Relaxed structures from a DFT study of Li on Ga's site next to S on N's site in GaN (P63mc)

They can include metastable forms, forms that only their symmetry keeps from distorting, and reference structures, such as a clean host or a free molecule. Many lattices were held, and may come from another functional. Learned potentials proposed many of the starting structures, and made any amorphous part.

A supercell with the defect (77 Ga, 1 Li, 77 N and 1 S atoms, charge -1), relaxed in r2SCAN:
156
Lattice="11.1438 -2.7574 5.1846 -1.592 -8.2721 10.3692 6.3679 -5.5148 -10.3692" pbc="T T T"
N 7.961 -6.433 -8.411
Ga 6.366 -7.354 -7.787
N 6.365 -7.351 -5.839
N 9.562 -7.359 -5.834
N 12.732 -7.337 -5.801
N 4.764 -4.598 -5.845
Ga 6.376 -9.182 -5.184
Ga 7.965 -6.453 -5.23
Ga 4.778 -6.428 -5.186
Ga 11.144 -6.431 -5.185
N 7.959 -6.46 -3.279
N 6.333 -3.656 -3.295
N 6.37 -9.192 -3.232
N 9.551 -9.193 -3.225
N 12.735 -9.192 -3.243
N 15.917 -9.194 -3.235
N 4.783 -6.433 -3.243
N 11.134 -6.429 -3.224
N 3.176 -3.671 -3.247
Ga 7.946 -4.587 -2.837
Ga 4.774 -10.106 -2.593
Ga 7.96 -10.111 -2.589
Ga 11.15 -10.115 -2.599
Ga 14.323 -10.111 -2.598
Ga 6.362 -7.351 -2.597
Ga 9.546 -7.355 -2.594
Ga 12.731 -7.358 -2.6
Ga 15.911 -7.357 -2.606
Ga 4.771 -4.589 -2.555
N 4.666 -4.638 -0.671
N 6.362 -12.868 -0.635
N 4.761 -10.13 -0.641
N 7.954 -10.108 -0.635
N 11.161 -10.123 -0.644
N 14.334 -10.101 -0.643
N 3.177 -7.372 -0.636
N 6.343 -7.398 -0.643
N 9.572 -7.393 -0.637
N 12.731 -7.352 -0.644
N 11.193 -4.591 -0.637
S 7.842 -4.525 -0.607
N 3.178 -1.834 -0.637
Ga 4.768 -11.96 0.003
Ga 11.154 -11.965 -0.007
Ga 7.952 -11.945 0.002
Ga 14.331 -11.937 0.002
Ga 6.344 -9.221 -0.001
Ga 9.573 -9.231 0
Ga 12.742 -9.19 0
Ga 4.769 -6.395 -0.005
Ga 11.145 -6.435 0.008
Ga 14.325 -6.434 -0.002
Ga 3.179 -3.694 -0.013
Ga 1.601 -0.922 0.005
Ga 7.953 -6.637 0.079
Li 6.03 -3.482 0.144
N 11.149 -11.949 1.949
N 3.181 -9.192 1.948
N 6.366 -9.195 1.95
N 9.551 -14.7 1.952
N 4.773 -11.951 1.955
N 7.958 -11.945 1.957
N 14.331 -11.943 1.956
N 9.561 -9.197 1.952
N 12.74 -9.19 1.953
N 7.964 -6.468 1.997
N 1.592 -6.433 1.952
N 4.774 -6.44 1.958
N 11.141 -6.434 1.958
N 3.175 -3.68 1.953
N 9.582 -3.667 1.999
N 6.355 -3.671 2.078
Ga 6.369 -12.868 2.589
Ga 9.558 -12.873 2.579
Ga 12.738 -12.871 2.588
Ga 4.772 -10.107 2.583
Ga 7.962 -10.104 2.584
Ga 11.153 -10.116 2.593
Ga 14.337 -10.103 2.6
Ga 6.348 -7.357 2.612
Ga 9.564 -7.363 2.618
Ga 12.743 -7.35 2.599
Ga 3.186 -7.35 2.588
Ga 1.596 -4.593 2.592
Ga 4.791 -4.586 2.592
Ga 7.929 -4.58 2.573
Ga 11.162 -4.602 2.619
Ga 6.367 -1.859 2.59
Ga 3.196 -1.846 2.577
N 6.368 -12.863 4.546
N 9.56 -12.868 4.534
N 12.733 -12.871 4.544
N 1.612 -10.112 4.537
N 4.781 -10.097 4.526
N 7.964 -10.097 4.532
N 11.144 -10.113 4.546
N 3.183 -7.353 4.543
N 12.697 -7.354 4.546
N 1.591 -4.592 4.548
N 14.32 -15.627 4.56
N 6.361 -7.357 4.559
N 9.546 -7.358 4.562
N 4.76 -4.61 4.57
N 7.971 -4.609 4.552
N 11.148 -4.597 4.563
Ga 4.748 -11.932 5.145
Ga 7.98 -11.934 5.142
Ga 12.725 -14.705 5.188
Ga 11.148 -11.95 5.181
Ga 14.321 -11.951 5.18
Ga 3.194 -9.187 5.187
Ga 6.37 -9.194 5.191
Ga 9.557 -9.193 5.191
Ga 12.742 -9.189 5.179
Ga 1.601 -6.429 5.187
Ga 4.77 -6.437 5.196
Ga 7.953 -6.435 5.189
Ga 11.135 -6.438 5.195
Ga 3.187 -3.681 5.186
Ga 6.366 -3.68 5.152
Ga 9.546 -3.685 5.182
N 12.73 -14.703 7.14
N 7.984 -11.933 7.092
N 11.145 -11.947 7.136
N 3.18 -9.188 7.126
N 6.376 -9.199 7.132
N 9.557 -9.19 7.142
N 1.594 -6.432 7.139
N 4.777 -6.444 7.149
N 7.957 -6.438 7.143
N 11.141 -6.436 7.144
Ga 9.552 -12.863 7.774
Ga 12.738 -12.867 7.773
Ga 1.603 -10.114 7.783
Ga 4.771 -10.11 7.817
Ga 7.961 -10.105 7.778
Ga 11.149 -10.108 7.777
Ga 0.004 -7.352 7.781
Ga 3.184 -7.361 7.787
Ga 6.369 -7.366 7.789
Ga 9.55 -7.349 7.778
N 7.996 -10.065 9.732
N 11.154 -10.104 9.733
N 4.763 -9.994 9.701
N 3.165 -7.322 9.735
N 6.392 -7.341 9.737
N 9.563 -7.33 9.731
Ga 11.189 -11.943 10.376
Ga 3.199 -9.181 10.357
Ga 6.338 -9.207 10.367
Ga 9.576 -9.154 10.374
Ga 8.135 -11.841 10.451
N 11.151 -11.947 12.326
N 6.373 -9.189 12.33
N 9.557 -9.187 12.327
Ga 7.956 -10.094 12.981
